[DFT-HSE06] Ca₂Ag₃Ga₄Al [P-4m2, tetragonal], neutral oxygen at an interstitial site (Oᵢ), 30 atoms per supercell: density of states within about 0.4 eV of the Fermi level = 0.350 states/eV per atom
[DFT-HSE06] RuRhPt₂Al₄ [P4mm, tetragonal]: density of states within about 0.4 eV of the Fermi level = 0.203 states/eV per atom
[HSEsol] Hf₄Co₇Ge₆ [Im-3m, cubic], nickel replacing cobalt (Ni(Co)) (6-fold site), 1/14 substitution: density of states within about 0.4 eV of the Fermi level = 0.362 states/eV per atom
[OFR2] Sr₂Au₆Ge₃ [P31m, trigonal], neutral gold monovacancy (V(Au)) (3-fold site), 33 atoms per supercell: density of states within about 0.4 eV of the Fermi level = 0.409 states/eV per atom
[DFT-HSE06] IrAgCu₆ [P4/mmm, tetragonal]: density of states within about 0.4 eV of the Fermi level = 0.308 states/eV per atom
[HISS] Pt₃Cu₄Sn [P-1, triclinic]: density of states within about 0.4 eV of the Fermi level = 0.217 states/eV per atom
[r2SCAN+D3(BJ)] LaYBiTe [R3m], Br substituting for Te, 1 in 7: density of states within about 0.4 eV of the Fermi level = 0.482 states/eV per atom
[r2SCAN+SOC] Ca2PdIn [P4/mmm]: density of states within about 0.4 eV of the Fermi level = 0.493 states/eV per atom
[DFT-PBEsol] La₂AgAl₇ [P-4m2, tetragonal], tin replacing aluminum (Sn(Al)) (site 2 of 5), 1/28 substitution: density of states within about 0.4 eV of the Fermi level = 0.411 states/eV per atom
[HISS] Cs₂NbClI₅ [I4mm, tetragonal], fluorine replacing chlorine (F(Cl)), 1/4 substitution: density of states within about 0.4 eV of the Fermi level = 0.286 states/eV per atom
[r2SCAN-L] Sc₃Cu₂Zn [P-3m1, trigonal]: density of states within about 0.4 eV of the Fermi level = 0.819 states/eV per atom
[DFT-HSE06] TiNiSb [F-43m], Pt substituting for Ni, 1 in 8: density of states within about 0.4 eV of the Fermi level = 0.616 states/eV per atom